MgAg$_{2}$Au$_{6}$ intermetallic (C2/m)
functional: DFT (r2SCAN)
interband ε$_{2}$ averaged over 800–2500 nm: 23